DFT results

K2HfS3 [Cmc21, orthorhombic] | r2SCAN+rVV10 | formation enthalpy -1.72 eV per atom
Mg2GeSe4 [I-42m, tetragonal] | r2SCAN+rVV10 | total magnetic moment per atom 0.00 μ_B/atom
ZrTa2B7 [C2/m, monoclinic] | DFT (r2SCAN) | crystallographic density D_x 9.06 g/cc | decomposition energy (negative if stable) 31 meV per atom | cohesion energy 7.27 eV per atom | density of states at the Fermi energy 0.11 per eV per atom
Ba2MnPtO6 [P-6m2, hexagonal] | r2SCAN+U | V/N 14.5 Å^3/atom